Formula & Space group & Theory & Remark & Computed band gap [eV] \\
\hline
FeBi6P2O14F2 & C2/c & HSE06 hybrid DFT & - & 2.01 \\
Pu3YCs2O12 & C2/m & HSE06 hybrid DFT & - & 2.20 \\
Tl4CePm3S8 & R-3m & r2SCAN+rVV10 & 4f levels left out & 0.87 \\
RbCuFe2Cl8 & C2/m & HSE06 hybrid DFT & - & 1.80 \\
Y2TeO6 & P21/c & r2SCAN meta-GGA & - & 4.32 \\
Ag3Cu2Pd7 & Fmmm & r2SCAN meta-GGA & - & 0.00 \\
AlInNa2S4 & I-4 & HSE06 hybrid DFT & - & 3.77 \\
SnCaB2S6 & R-3 & HSE06 hybrid DFT & - & 1.86 \\
Pd2AgTe6 & C2/m & r2SCAN+rVV10 & - & 0.00 \\
Cu2Si2As3P & C2 & HSE06 hybrid DFT & - & 0.00 \\
AlFe4Nb & F-43m & HSE06 hybrid DFT & - & 0.00 \\
SnCu2RbCl8 & P-1 & HSE06 hybrid DFT & - & 1.01 \\
AsTe2 & P21 & HSE06 hybrid DFT & - & 0.43 \\
PbSrRb2F6 & Fm-3m & r2SCAN meta-GGA & - & 5.05 \\
Li3Ag(NO3)4 & R32 & HSE06 hybrid DFT & - & 4.10 \\
Sn2Rh3Ca & P6mm & r2SCAN meta-GGA & - & 0.00 \\
Rh3MnNa3S8 & R-3m & HSE06 hybrid DFT & - & 1.34 \\
CsZnAlF6 & Imma & HSE06 hybrid DFT & - & 7.56 \\
InSc6S4 & Cmcm & HSE06 hybrid DFT & - & 0.00 \\
MgCsPS4 & P21/m & HSE06 hybrid DFT & - & 3.46 \\
Al4GaCuSe8 & P-42m & HSE06 hybrid DFT & - & 2.02 \\
Ni4Ca2Ge3 & Cmce & HSE06 hybrid DFT & - & 0.00 \\
ordered LaIn0.75Ga0.25 & P4/mmm & r2SCAN meta-GGA & - & 0.00 \\
PdCuSbS3 & P212121 & HSE06 hybrid DFT & - & 1.34 \\